DFT results

We ran HSE06 on the (11-20) surface of MgBe2P2 in P-3m1 (9.1 Å film) and found that its ionization potential is 5.20 eV.
We ran r²SCAN on a Fe-on-Ti substitution in CaTi2O4 in Cmcm (1 in every 12 substituted) and found that its lattice constant a is 3.067 Å, its lattice constant b is 9.724 Å, its lattice constant c is 10.05 Å, its mean distance from the doped site to its 6 nearest neighbours is 2.134 Å and its change in volume per atom is 0.204 %.
We ran PBEsol on a Sn-on-Si substitution (next to 6 Cu and 3 Mg) in MgCuSi in P31m (1 in every 9 substituted) and found that its density of states within about 0.4 eV of the Fermi level is 0.383 states/eV per atom.
We ran PET-MAD-S 1.6 (machine-learned potential) on SrMg2Pt in Cmcm and found that its bulk modulus is 38 GPa.
We ran HSE06 on Sn4P5N3 in R3 and found that its density of states within about 0.4 eV of the Fermi level is 0.107 states/eV per atom.
When Nb2VMoCr8 in P-4m2 is calculated with PBEsol, the volume is 13.0 Å³ per atom.
When P substituting for Se (site 1 of 2) in Mg3Se2Te in Cc (1 in 16) is calculated with mBJ, the net spin moment of the cell is 1 μB and the largest spin moment on one atom is 0.331 μB.
When Cs2CaClI3 in Immm is calculated with HSE06, the energy of formation is -1.97 eV per atom.
We ran r²SCAN on the (100) surface of LaNbPO in P4/nmm (8.0 Å film) and found that its work function is 3.46 eV.
We ran HSE06 on a Zr-on-Y substitution (6-fold site) in Y8S7 in I4/mmm (1 in every 16 substituted) and found that its calculated gap between filled and empty levels is 0.000 eV.
When a neutral Ti-on-Pt antisite defect in Ti2PtNiAl2 in P-6m2 (36-atom cell, chemical potentials of the pure elements) is calculated with PET-MAD-S 1.6 (machine-learned potential), the defect formation energy is 2.59 eV.
When Pt2PdF9 in P321 is calculated with SG4 (remark: doubtful: a missing or small moment may come from starting with too little spin, or none), the density of states within about 0.4 eV of the Fermi level is 0.452 states/eV per atom.
When Ti2Fe(110) in I4/mmm (12.5 Å thick film) is calculated with HSE06, the density of states within about 0.2 eV of the Fermi level is 0.531 states/eV per atom.
When a neutral As-on-Te antisite defect (site 2 of 2) in Sc6GeAs2Te3 in P-1 (36-atom host supercell) is calculated with r²SCAN, the density of states within about 0.4 eV of the Fermi level is 0.353 states/eV per atom.
We ran WC on the (11-20) surface of CuPt-ordered In2PAs in R3m (8.5 Å film) and found that its ionization potential is 4.99 eV.
When a (110) film of TiNbMnRu (about 9 Å thick) is calculated with HSE06, the density of states within about 0.2 eV of the Fermi level is 0.365 states/eV per atom.
We ran r2SCAN+D3(BJ)-ATM on neutral H in an interstitial position in Sc6RuP2 in P31m (27-atom host supercell) and found that its density of states within about 0.4 eV of the Fermi level is 0.835 states/eV per atom.
We ran r²SCAN on Mg5CdHg2Se8 in Cm and found that its hole mass (harmonic mean over directions) is 0.325 m_e and its energy of mixing from Cd3HgSe4 and Mg3HgSe4 in the R3m structure is 0.390 meV/atom.
When MgNbCo2(110) in Fm-3m (8.4 Å thick film) is calculated with HISS, the net moment is 0.44 μB per atom.
We ran HSE12 on a P-on-B substitution in Ta2FeB2 in P4/mbm (1 in every 12 substituted) and found that its density of states within about 0.4 eV of the Fermi level is 0.184 states/eV per atom, its spin polarisation near the Fermi level is -10.89 % and its largest spin moment on one atom is 2.903 μB.
We ran HSE06+D3(BJ) on Zr4S5SeTe2 in Pm and found that its calculated smallest direct gap is 0.656 eV.
When CaLaPd4Ga2(11-20) in P-6m2 (6.5 Å thick film) is calculated with HSE06, the work function is 3.48 eV.
We ran HSE06+D3(BJ) on Te substituting for S (site 2 of 4) in HfTiS2Se2 in P3m1 (1 in 12) (remark: doubtful: it includes the strain energy of another functional's geometry) and found that its substitution energy is 1.64 eV.
We ran MGGAC on RuGa in P4/mmm ((001) biaxial strain, ε_∥ = -1.5%) and found that its density of states within about 0.4 eV of the Fermi level is 0.768 states/eV per atom.
When a Tl-on-In substitution in Mg4Pd3In in P4/mmm (dopant: Tl, 12.5%) is calculated with r²SCAN, the density of states within about 0.4 eV of the Fermi level is 0.320 states/eV per atom.
We ran r2SCAN+D3(BJ) on a neutral Bi vacancy defect in tetragonal bismuth(III) oxybromide in P4/nmm (24-atom host supercell) and found that its mean outward shift of the defect site's first shell of neighbours is 0.244 Å and its largest shift of a host atom is 0.246 Å.
When Ca3Ni2Zn2Sb4 in P-3m1 is calculated with r²SCAN, the lattice constant a is 4.329 Å and the lattice constant c is 16.17 Å.
When a film, in (10-11) orientation, of MgPd6Ga8 (thickness t ≈ 12 Å (ordered-cell indices), Sn substitution at the outermost Ga sites) is calculated with r²SCAN, the density of states within about 0.2 eV of the Fermi level is 0.325 states/eV per atom.
When a Si-on-Ga substitution (8-fold site) in MgNi4Ga3 in R-3m (1 in every 12 substituted) is calculated with r²SCAN, the density of states within about 0.4 eV of the Fermi level is 0.441 states/eV per atom.
When a neutral Hg vacancy (site 3 of 3) in Cd4Hg3Te7 in P1 (28-atom cell) is calculated with HSE06, the calculated widest gap near the Fermi level is 0.968 eV and the calculated gap between filled and empty levels is 0.000 eV.
When a Co-on-Pt substitution in La2ScPt2 in P4/mbm (1 in every 12 substituted) is calculated with HSE06, the density of states within about 0.4 eV of the Fermi level is 0.794 states/eV per atom.
When Nb2Mn3Ge in R-3m is calculated with PBEsol, the density of states within about 0.4 eV of the Fermi level is 1.055 states/eV per atom, the spin polarisation near the Fermi level is 43.43 %, the shear modulus (Hill average) is 100.7 GPa, the Young's modulus (Hill average) is 263.7 GPa, the elastic constant C11 is 361.6 GPa and the elastic constant C12 is 181.4 GPa.